First-principles data

## CdHgSe$_4$Sn in #82
r2SCAN+rVV10 shifted to the HSE06 gap results
n$_o$(589 nm): 3.10
refractive index n$_c$ at 589 nm: 3.16

## Cu$_3$Zn$_5$ in #65
r2SCAN meta-GGA results
enthalpy of formation: -0.08 eV per atom

## O$_7$P$_2$Pd$_2$ in #15
HSE06 hybrid DFT results
computed direct gap E$_g$^dir: 2.96 eV
computed energy gap including spin-orbit interaction: 2.84 eV

## SrTiPt2Zn in I-4m2
r2SCAN meta-GGA results
Pt–Zn nearest-neighbor distance: 2.59 Å
Ti–Pt nearest-neighbor distance: 2.59 Å
Sr–Pt nearest-neighbor distance: 3.25 Å

## AgF$_8$GaHg$_2$ in #12
r2SCAN meta-GGA results
enthalpy of formation: -1.94 eV per atom

## SrP6N12H4 in Fmm2
r2SCAN meta-GGA results
compression modulus: 101 GPa

## NiPd$_3$ in #139
r2SCAN meta-GGA results
reflectance at a wavelength of 450 nm: 65 %
reflectance at a wavelength of 550 nm: 69 %
reflectance at a wavelength of 633 nm: 74 %
reflectance at a wavelength of 650 nm: 74 %

## As$_2$BaNi in #42
r2SCAN meta-GGA results
Ba 5p orbital occupancy per atom: 6.0
centroid of the occupied Ba 5p PDOS (E$_F$ = 0): -13.59 eV
Ni 3d orbital occupancy per atom: 8.9
centroid of the occupied Ni 3d PDOS (E$_F$ = 0): -2.15 eV
As 4s orbital occupancy per atom: 1.8
centroid of the occupied As 4s PDOS (E$_F$ = 0): -10.92 eV